At the r2SCAN level, Y<sub>3</sub>CuGe<sub>2</sub> [Pnma, No. 62] shows an Y 4d PDOS per atom integrated over occupied states of 2.0, a barycentre of the filled part of the Y 4d band referenced to the Fermi energy of -1.92 eV, a Cu 3d PDOS per atom integrated over occupied states of 9.7, a barycentre of the filled part of the Cu 3d band referenced to the Fermi energy of -3.53 eV, a Ge 4s PDOS per atom integrated over occupied states of 1.4 and a barycentre of the filled part of the Ge 4s band referenced to the Fermi energy of -8.60 eV.